DFT results

Compound & Symmetry & System & Functional & Remark & Result \\
\hline
TiFeCoGa & F$\bar{4}$3m & neutral Fe-on-Co antisite, 32-atom supercell & DFT-PBEsol & - & mean density of states in a window of roughly ±0.4 eV centred on E$_{F}$ 0.603 states/eV per atom \\
Pt$_{2}$SSe$_{3}$ & P2$_{1}$/m & 2D form, 1-layer-thick film & rMS-RPBEl & - & ionization energy 5.71 eV \\
1T-VSe2 & P-3m1 & - & rVV10+SOC & - & mean density of states in a window of roughly ±0.4 eV centred on E$_{F}$ 0.721 states/eV per atom; largest atomic spin magnetic moment 0.832 Bohr magnetons; largest magnitude of the atomic orbital moment μ$_{L}$ 0.013 Bohr magnetons \\
Nb$_{2}$Co$_{3}$Ir$_{3}$ & Fmmm & - & DFT (LDA) & doubtful: it includes the strain energy of another functional's geometry & energy relative to the composition-weighted average of NbIr$_{3}$ and NbCo$_{3}$ in their Pm$\bar{3}$m forms 26.13 meV/atom \\
Sr2SeBr2 & R-3m & sheet, 1 layer & HLE17 & - & ionization energy 8.14 eV \\
Na2LiTlCl6 & R3 & neutral Cl vacancy (site 1 of 2), 40-atom cell & DD-r2SCANH & - & calculated HOMO-LUMO energy gap ΔE$_{HL}$ 2.744 eV; net magnetic moment of the simulation cell (spin only) 1 Bohr magnetons; largest atomic spin magnetic moment 0.361 Bohr magnetons \\
Lu$_{2}$Au$_{2}$Sn & P4$_{2}$/mnm & (100) surface plane, 11.6 Å thick & hybrid DFT (HSE06) & - & mean density of states in a window of roughly ±0.2 eV centred on E$_{F}$ 0.491 states/eV per atom \\
Mg2LaZn2Sn2 & R-3m & (11-20) surface, 9.4 Å film & DFT (r2SCAN) & - & mean density of states in a window of roughly ±0.2 eV centred on E$_{F}$ 0.377 states/eV per atom \\